According to r2SCAN+rVV10, the reaction O-Fe(iPr-amd)* + NH3 → O-Fe(NH2)* + HiPr-amd (co-reactant's ligand exchange; following O-H* + Fe(iPr-amd)2 → O-Fe(iPr-amd)* + HiPr-amd; the grafted Fe is bonded to one O and one OH of the surface; iPr-amd = N,N'-diisopropylacetamidinato) on hydroxylated (101) surface of α-cristobalite SiO2, 4.9 OH nm⁻², all single silanols (slab model with a 1.63 nm² lateral cell) (remark: not checked against measurements) has a reactant adsorption energy (negative if bound) of -0.93 eV, a ΔE_rxn from the separated reactants to the separated products of 1.08 eV, a reaction energy ΔE, separated reactants → separated products, at the most favorable site found of 0.78 eV, a reaction energy from separated reactants to adsorbed products, before desorption of -0.33 eV and an E_des (product) of 1.41 eV.